Computed values

At the LDA on r2SCAN+rVV10 geometries level, a free-standing (111) film of 6 cation layers cut from polar orthorhombic (Pca21) Hf0.5Zr0.5O2 (polar axis c, Hf and Zr in alternate planes, 1×2 cell, with 2 × (OH⁻ added on the positive face and H⁺ added on the negative face), doped with 1 Si for Hf per 91 Å² cell, dopants in the outermost cation layer at the polarization's negative face) (remark: not checked against measurements) shows a Si incorporation energy with uptake of α-cristobalite SiO2 and release of monoclinic HfO2 of 0.656 eV per Si.
According to LDA on r2SCAN+rVV10 geometries, an isolated slab with 6 metal-atom layers built from bulk antipolar Pbca ZrO2 in the (001) orientation (indexed on a 10.1 × 5.3 × 5.1 Å cell, clean surfaces, 1 Si substituting for Zr per 53 Å² cell, dopants in the subsurface cation layer) (remark: not checked against measurements) has a Si incorporation energy with uptake of α-cristobalite SiO2 and release of monoclinic ZrO2 of 0.749 eV per Si and an E_vac offset change vs. undoped film (dopant-side face − far face) of 0.90 eV.